Calculated properties

amorphous SiO2 with 4.1 OH/nm², reaction O-H* + CoCp(CO)2 → O-Co(CO)2* + CpH (CoCp(CO)2 = dicarbonyl(cyclopentadienyl)cobalt) at a full inhibitor layer of bis(dimethylamino)dimethylsilane (bound by SiMe2(NMe2)2 + H* → SiC4H12N* + C2H7N; 2.1 per nm²), less one molecule per cell,, surface cell area 1.45 nm² | optB88-vdW//r2SCAN+rVV10 (remark: not checked against measurements; one patch of a glass that a learned potential made; the reference layer relaxed to a lower form; the slab has a lower form) | apparent barrier (transition state vs. separated reactants): 1.13 eV | activation barrier relative to the adsorbed state: 2.00 eV | ΔE‡ shift of the TS level by the inhibitor (inhibited − uninhibited, best site on each): 0.34 eV | adsorbed-product state energy with respect to the isolated reactants: 0.21 eV | reaction energy between isolated reactants and isolated products: 0.94 eV
clean (110) facet of W, reaction Zr(NMe2)4 → Zr(NMe2)3* + NMe2* (Zr(NMe2)4 = tetrakis(dimethylamido)zirconium) at a full inhibitor layer of aniline (bound by aniline → C6H6N* + ½ H2; 2.7 per nm²), surface cell area 1.48 nm² | r2SCAN+rVV10 (remark: not checked against measurements; an unconfirmed saddle) | apparent barrier (transition state vs. separated reactants): 1.06 eV | activation barrier relative to the adsorbed state: 2.08 eV | ΔE‡ shift of the TS level by the inhibitor (inhibited − uninhibited, best site on each): 4.78 eV
a-Si3N4 with an areal density of 4.3 per nm² for NH2 and 4.3 per nm² for NH, reaction CCTBA → Co2(CO)5(C6H10)* + CO (CCTBA = dicobalt hexacarbonyl tert-butylacetylene), surface cell area 1.16 nm² | r2SCAN+rVV10 (remark: this method missed its lab check on barriers; its edge-sharing tetrahedra may be unusually reactive; one patch of a glass that a learned potential made; the reference surface relaxed to a lower form; the slab has a lower form) | apparent barrier (transition state vs. separated reactants): 0.52 eV
disordered RuO2 layer on Ru(0001), with 3.8 OH per nm² (a model of ruthenium's native oxide), reaction O-H* + Mo(NMe2)4 → O-Mo(NMe2)3* + HNMe2 (Mo(NMe2)4 = tetrakis(dimethylamido)molybdenum), 1.57 nm² cell | r2SCAN+rVV10 (remark: this method missed its lab check on barriers; a lower path may exist; one patch of a glass that a learned potential made) | apparent barrier (transition state vs. separated reactants): -3.67 eV